Computed values

With r²SCAN, we obtain for tetragonal NbNi5Zn2 in I4/mmm a plasma frequency of 3.01 eV, a rms Fermi velocity of 3.50 ×10⁵ m/s, a resistivity times mean free path of 20.2 ×10⁻¹⁶ Ω m², a lowest plasma frequency of 2.52 eV, a highest plasma frequency of 3.22 eV and a resistivity times mean free path along best axis of 17.2 ×10⁻¹⁶ Ω m².
With r²SCAN, we obtain for monoclinic Sc4Fe2Ga5 in P2/m a plasma frequency of 3.08 eV, a rms Fermi velocity of 3.18 ×10⁵ m/s, a resistivity times mean free path of 18.5 ×10⁻¹⁶ Ω m², a lowest plasma frequency of 2.31 eV, a highest plasma frequency of 4.03 eV and a resistivity times mean free path along best axis of 12.1 ×10⁻¹⁶ Ω m².